r²SCAN gives Lu2O3 (R-3c) a computed smallest direct gap of 4.603 eV. In the lab, Lu2O3 (cubic, Ia-3) shows a band gap of 5.8 eV.